PBE gives CoPtNi2 in C2/m a magnetization M of 0.9 μ_B/atom.

PBEsol gives Cd₂Hg₃Se₂Te₃ in No. 44 (+3% biaxial strain in the (001) plane, other dimensions held) a strain energy Es of 15.67 meV atom⁻¹ and an average in-plane stress (tensile positive) of 2.523 GPa.

GFN1-xTB (tight binding) predicts that GeSi₅ in No. 44 (+1% uniaxial strain along [001]) has a theoretical lowest direct bandgap of 0.813 eV.

PBE+SOC gives a nanosheet of ordered SnS₀.₅Te₀.₅ (+4% biaxial strain in its plane) a theoretical energy gap of 0.8 eV.

PBE gives rhombohedral Sb in R-3m (+2% biaxial strain in the (0001) plane, other dimensions held) a frequency of the lowest Γ-point optical mode (negative values denote imaginary frequencies) of 94.02 cm⁻¹.

HSE06 predicts that MgZnGe₂O₆ in No. 15 has a theoretical energy gap of 4.3 eV.

PET-OMat-S (machine-learned potential) gives a nanosheet of ordered W₀.₅Mo₀.₅S₂ (+1% biaxial strain in its plane) a frequency of the lowest Γ-point optical mode (negative values denote imaginary frequencies) of 140.1 cm⁻¹.

LDA predicts that HCrSe₂ in No. 63 has a DOS within ~0.2 eV of EF of 0.172 states/eV per atom, a spin polarisation near the Fermi level of 97.71 % and a largest on-site spin moment of 3.240 Bohr magnetons.

PBE predicts that Ta3Nb3Sn2 in R32 (on the lattice of Ta3Nb3Ge2) has a DOS within ~0.2 eV of EF of 1.267 states/eV per atom.

MACE-MPA-0 (machine-learned potential) gives HgSiBi₂ in No. 156 an E_f of 0.3 eV per atom.

PBE gives Zn₂GeSiN₄ in No. 4 (+0.5% biaxial strain in the (001) plane) a volume of 11 Å3/atom.

GW (G₀W₀@PBE) predicts that MoAsBr in No. 160 (at 0.5 GPa) has a theoretical energy gap of 0.7 eV.